Computed values

formula & symmetry & theory & result & experimental value \\
\hline
Rb$_2$PtS$_2$ & Immm, #71 & r²SCAN+rVV10 & density 5.53 g/cm3; energy relative to competing phases -117 meV per atom; E$_{coh}$ 3.87 eV atom⁻¹ & - \\
Sr$_4$IrO$_6$ & R$\bar{3}$c, #167 & r²SCAN & density 6.51 g/cm3; energy relative to competing phases -22 meV per atom; E$_{coh}$ 5.35 eV atom⁻¹ & - \\
TiS3 & P21/m & r²SCAN+D4 & density 3.20 g/cm3; energy relative to competing phases -21 meV per atom & density = 3.25 g/cm³ (x-ray) \\
ScAu$_2$ & I4/mmm, #139 & r²SCAN & density 13.27 g/cm3; energy relative to competing phases -94 meV per atom; E$_{coh}$ 4.50 eV atom⁻¹; N(E$_F$) 0.34 per eV per atom & - \\
epsilon carbide (Fe$_3$C) & - & r²SCAN & density 7.33 g/cm3; energy relative to competing phases 149 meV per atom; E$_{coh}$ 5.25 eV atom⁻¹; N(E$_F$) 0.57 per eV per atom & Fe3C (cementite, orthorhombic, Pnma): density = 7.7 g/cm³ (300 K, from 0-73 GPa compression fit, powder X-ray diffraction) \\
ScRhSi$_2$ & Pnma, #62 & r²SCAN & density 5.61 g/cm3; energy relative to competing phases -32 meV per atom; E$_{coh}$ 5.64 eV atom⁻¹; N(E$_F$) 0.17 per eV per atom & density = 5.62 g/cm³ (ordered YZn3 type, from lattice constants, X-ray diffraction) \\
high-temperature BaSiO$_3$ & - & r²SCAN & density 4.41 g/cm3; energy relative to competing phases 15 meV per atom; E$_{coh}$ 6.27 eV atom⁻¹ & density = 4.399 g/cm³ (orthorhombic, 298 K) \\
Li$_3$VCl$_6$ & C2, #5 & r²SCAN & density 2.36 g/cm3; energy relative to competing phases 8 meV per atom; E$_{coh}$ 3.61 eV atom⁻¹ & - \\